Q: What does sX-LDA give for a (100)-oriented ZnSrBaP₂ surface (space group Cmc2₁, #36) (8.5 Å film)?
A: The ionization energy is 3.49 eV.

Q: What does hybrid DFT (HSE06) give for a two-dimensional (2D) nanosheet of Mn₂CdBr₆ (space group C2/m, #12) (1 layer)?
A: The ionization energy is 7.37 eV.

Q: What does DFT (r2SCAN) give for the (001) surface of HfVO4 (space group P21/c) (4.9 Å film)?
A: The ionization energy is 6.04 eV.

Q: What does DFT-PBEsol give for a (100)-oriented InCd₂CuS₄ surface (space group I4̄2m, #121) (14.1 Å film)?
A: The ionization energy is 4.94 eV.

Task: estimate the HSEsol result for a (010)-oriented ZnHgBe₂S₄ surface (space group Cm, #8) (7.3 Å film).
Answer: ionization energy 6.74 eV

Q: What does N12-SX give for a (100)-oriented BiScO₃ surface (space group Pnma, #62) (8.8 Å film)?
A: The ionization energy is 6.00 eV.

Task: estimate the DFT (r2SCAN) result for a (100)-oriented orthorhombic YbLaO₃ surface (space group Pnma, #62) (12.0 Å film) (remark: 4f levels left out).
Answer: ionization energy 5.44 eV

Q: What does hybrid DFT (HSE06) give for a (112̄0)-oriented Sn₂Pb₃Se₄Te surface (space group R3m, #160) (8.6 Å film)?
A: The ionization energy is 4.79 eV.